| Formula | Symmetry | System | Functional | Result |
|---|---|---|---|---|
| Y3Rh2Cu2Zn4 | Immm, orthorhombic | (001) facet | r²SCAN | r²SCAN adsorption energy E_ads of molecularly adsorbed CH4 -0.10 eV |
| Ca2(O2)Cl2 | C2/m, monoclinic | - | optB86b-vdW | atomic volume 19 Å³/atom |
| BiTh2N2 | I4/mmm, tetragonal | (103) facet | r²SCAN | specific surface energy 0.9 J/m² |
| HfPtGe | Pnma, orthorhombic | - | r²SCAN | heat of formation -1.0 eV atom⁻¹ |